Compound	Symmetry	Case	Method	Calculated energy gap [eV]
CsAlS₂ (cesium aluminum sulfide)	C2/c	-2.25% axial strain along [010] at fixed cross-section	PBE0-1/3	5.89
ordered Ga₀.₈₇₅Al₀.₁₂₅Se₀.₆₂₅S₀.₃₇₅	P3m1	under an applied pressure of 3 GPa	DFT (LDA)	0.90